Calculated properties

According to B3LYP-D4/C-PCM with no outer waters, aqueous [CrO2Cl2(OH)]⁻ (trigonal bipyramidal, singlet) has a O-H bond length of the most positive H of 0.972 Å, a zero-point energy of 58.1 kJ/mol and a coordination number of Cr of 5. At the B3LYP-D4/C-PCM with no outer waters level, aqueous [RuO3(OH)(H2O)] (trigonal bipyramidal, doublet) shows a O-H bond length of the most positive H of 0.973 Å, a zero-point energy of 124.7 kJ/mol and a coordination number of Ru of 5. According to B3LYP-D4/C-PCM with no outer waters, aqueous [YF5(H2O)]²⁻ (octahedral, singlet) has a O-H bond length of the most positive H of 0.971 Å, a zero-point energy of 77.8 kJ/mol and a coordination number of Y of 6. At the B3LYP-D4/C-PCM with no outer waters level, aqueous [InCl3(H2O)3] (distorted octahedral, singlet) shows a O-H bond length of the most positive H of 0.973 Å, a zero-point energy of 202.4 kJ/mol and a coordination number of In of 6. According to B3LYP-D4/C-PCM with no outer waters, CH$_{4}$O$_{3}$S(aq) (singlet, protonated at sulfuryl O; ligand, in any protonation state: methanesulfonate) has a O-H bond length of the most positive H of 0.979 Å and a zero-point energy of 161.1 kJ/mol. At the B3LYP-D4/C-PCM with no outer waters level, [MoF$_{3}$(OH)(H$_{2}$O)$_{2}$]⁻ in aqueous solution (octahedral structure, 2S + 1 = 4) shows a O-H bond length of the most positive H of 0.972 Å, a zero-point energy of 173.5 kJ/mol and a coordination number of Mo of 6. At the B3LYP-D4/C-PCM with no outer waters level, In(HO$_{2}$)(H$_{2}$O)$_{5}$²⁺ (aq) (octahedral, singlet, ligand bound by 1 O, protonated at O; ligand, in any protonation state: peroxide) shows a O-H bond length of the most positive H of 0.974 Å, a zero-point energy of 369.0 kJ/mol and a coordination number of In of 6. According to B3LYP-D4/C-PCM with no outer waters, [PbCl$_{4}$(H$_{2}$O)]²⁻(aq) (roughly square pyramidal, singlet) has a O-H bond length of the most positive H of 0.982 Å, a zero-point energy of 69.1 kJ/mol and a coordination number of Pb of 5. According to B3LYP-D4/C-PCM with no outer waters, [Cu(NO$_{3}$)$_{2}$(H$_{2}$O)$_{2}$]⁻ in aqueous solution (tetrahedral, singlet, ligand bound by 2 O; ligand, in any protonation state: nitrate) has a O-H bond length of the most positive H of 0.970 Å, a zero-point energy of 208.3 kJ/mol and a coordination number of Cu of 4. At the B3LYP-D4/C-PCM with no outer waters level, Pt(C$_{2}$H$_{7}$NO)(H$_{2}$O)$_{2}$²⁺ (aq) (square planar, singlet, ligand bound by 1 alcohol OH and 1 amine N, protonated at coordinated alcohol O; ligand, in any protonation state: ethanolamine) shows a O-H bond length of the most positive H of 0.976 Å, a zero-point energy of 407.2 kJ/mol and a coordination number of Pt of 4. At the B3LYP-D4/C-PCM with no outer waters level, Ru(NH$_{3}$)$_{2}$(H$_{2}$O)$_{4}$²⁺ (aq) (singlet octahedral complex) shows a O-H bond length of the most positive H of 0.971 Å, a zero-point energy of 469.4 kJ/mol and a coordination number of Ru of 6. According to B3LYP-D4/C-PCM with no outer waters, aqueous [Pt(C5H7O2)(H2O)2]⁺ (square planar, singlet, ligand bound by 2 carbonyl O; ligand, in any protonation state: acetylacetonate) has a O-H bond length of the most positive H of 0.975 Å, a zero-point energy of 430.9 kJ/mol and a coordination number of Pt of 4. According to B3LYP-D4/C-PCM with no outer waters, aqueous [Mg(C2H3O2)(H2O)5]⁺ (octahedral, singlet, ligand bound by 1 carboxyl O; ligand, in any protonation state: acetate) has a O-H bond length of the most positive H of 0.970 Å, a zero-point energy of 450.9 kJ/mol and a coordination number of Mg of 6. At the B3LYP-D4/C-PCM with no outer waters level, aqueous-phase [BiCl$_{3}$(H$_{2}$O)$_{3}$] (singlet octahedral complex) shows a O-H bond length of the most positive H of 0.972 Å, a zero-point energy of 191.5 kJ/mol and a coordination number of Bi of 6. At the B3LYP-D4/C-PCM with no outer waters level, aqueous-phase [Ta(C$_{3}$H$_{7}$NO$_{2}$)(OH)$_{5}$] (octahedral, singlet, ligand bound by 1 carboxyl O, protonated at amine N; ligand, in any protonation state: β-alaninate) shows a O-H bond length of the most positive H of 0.969 Å, a zero-point energy of 462.7 kJ/mol and a coordination number of Ta of 6. At the B3LYP-D4/C-PCM with no outer waters level, [Ti(H$_{2}$O)$_{6}$]3+ (solvent: water) (S = 1/2 state in an octahedral environment) shows a O-H bond length of the most positive H of 0.973 Å, a zero-point energy of 383.9 kJ/mol and a coordination number of Ti of 6. At the B3LYP-D4/C-PCM with no outer waters level, [TiO(C$_{2}$H$_{4}$NO$_{2}$)(OH)$_{3}$(H$_{2}$O)]²⁻(aq) (distorted octahedral, singlet, ligand bound by 1 amine N; ligand, in any protonation state: glycinate) shows a O-H bond length of the most positive H of 0.968 Å, a zero-point energy of 353.3 kJ/mol and a coordination number of Ti of 6. According to B3LYP-D4/C-PCM with no outer waters, aqueous [Zr(C5H7O2)(OH)3(H2O)] (distorted octahedral, singlet, ligand bound by 2 carbonyl O; ligand, in any protonation state: acetylacetonate) has a O-H bond length of the most positive H of 0.971 Å, a zero-point energy of 448.3 kJ/mol and a coordination number of Zr of 6. According to B3LYP-D4/C-PCM with no outer waters, Cu(C$_{3}$H$_{4}$N$_{2}$)$_{2}$(H$_{2}$O)$_{4}$²⁺ (aq) (octahedral, doublet, ligand bound by 2 ring N, protonated at ring N ×2; ligand, in any protonation state: imidazole) has a O-H bond length of the most positive H of 0.972 Å, a zero-point energy of 641.2 kJ/mol and a coordination number of Cu of 6. At the B3LYP-D4/C-PCM with no outer waters level, aqueous-phase [Cu(C$_{4}$H$_{4}$O$_{6}$)(H$_{2}$O)$_{3}$] (octahedral, doublet, ligand bound by 1 alcohol OH and 2 carboxyl O, protonated at alcohol O and coordinated alcohol O; ligand, in any protonation state: L-tartrate) shows a O-H bond length of the most positive H of 0.972 Å, a zero-point energy of 433.5 kJ/mol and a coordination number of Cu of 6. At the B3LYP-D4/C-PCM with no outer waters level, [Au(C$_{3}$H$_{4}$N$_{2}$)(H$_{2}$O)$_{3}$]3+ (solvent: water) (square planar, singlet, ligand bound by 1 ring N, protonated at ring N; ligand, in any protonation state: pyrazole) shows a O-H bond length of the most positive H of 0.982 Å, a zero-point energy of 398.6 kJ/mol and a coordination number of Au of 4.